Calculated properties

## amorphous In-Ga-Zn-O (In:Ga:Zn = 1:4:1), In atom (neighbours O at 2.10, 2.10, 2.12, 2.12 and 2.13 Å; nearest metal Ga at 3.23 Å; 4.43 Å from the defect) at an O vacancy holding one H (charge 0; as H on metal; the missing O was bonded to 3 Ga and 1 Zn; nearest metals Ga at 1.7 Å, Ga at 1.9 Å, Ga at 2.5 Å, Zn at 2.7 Å and Ga at 3.6 Å)
DFT-r2SCAN results
remark: not checked against measurements; a learned potential made the glass; it may ionize in a larger cell; this method's Ga and In couplings were 30 to 70% too small in two measured radicals; the isotropic part lacks core polarization; this form is never the stable one in HSE06
a_iso(¹¹⁵In): 78.7 MHz
principal ¹¹⁵In hyperfine coupling constant of least magnitude: 78.1 MHz
principal value of A(¹¹⁵In) with the second-largest magnitude: 78.3 MHz
¹¹⁵In HFCC (largest-magnitude principal component): 79.7 MHz

## amorphous In-Ga-Zn-O (In:Ga:Zn = 5:1:6), In atom (neighbours O at 2.14, 2.14, 2.17, 2.20, 2.25 and 2.25 Å; nearest metal Zn at 2.89 Å; 5.0 Å from the defect) at an O vacancy holding one H (charge 0; as H on metal; the missing O was bonded to 1 In, 1 Ga and 1 Zn; nearest metals Zn at 1.7 Å, Ga at 1.8 Å, In at 2.3 Å, Zn at 3.4 Å and Zn at 3.5 Å)
DFT-r2SCAN results
remark: not checked against measurements; a learned potential made the glass; it may ionize in a larger cell; this method's Ga and In couplings were 30 to 70% too small in two measured radicals; the isotropic part lacks core polarization; this form is never the stable one in HSE06
a_iso(¹¹⁵In): 101 MHz
principal ¹¹⁵In hyperfine coupling constant of least magnitude: 95.0 MHz
principal value of A(¹¹⁵In) with the second-largest magnitude: 96.0 MHz
¹¹⁵In HFCC (largest-magnitude principal component): 112 MHz

## InGaZnO4 (amorphous, low density, 5.53 g/cm³), In atom (neighbours O at 2.07, 2.10, 2.27, 2.39 and 2.44 Å; nearest metal Zn at 3.14 Å; 2.1 Å from the defect) with the most spin in its sphere at an O vacancy with one H 2.1 Å away (charge 0; as H on metal; the missing O was bonded to 2 In and 1 Zn; the metals nearest to the vacant site are In at 2.1 Å, In at 2.1 Å, Zn at 2.4 Å, Zn at 3.6 Å and Zn at 3.6 Å)
HSE06 on r²SCAN geometries results
remark: not checked against measurements; a learned potential made the glass; the structure isn't a minimum in HSE06; it may ionize in a larger cell; this method's Ga and In couplings were 30 to 70% too small in two measured radicals; the isotropic part lacks core polarization; this form is never the stable one in HSE06
a_iso(¹¹⁵In): 3503 MHz
principal ¹¹⁵In hyperfine coupling constant of least magnitude: 3436 MHz
principal value of A(¹¹⁵In) with the second-largest magnitude: 3441 MHz
¹¹⁵In HFCC (largest-magnitude principal component): 3633 MHz